Computed values

Ti3Si (P42/n)
functional: r²SCAN+rVV10//rev-vdW-DF2
remark: only collinear orders in a small cell were searched
net magnetisation per formula unit: 0.00 Bohr magnetons
maximum local moment m_max: 0.66 Bohr magnetons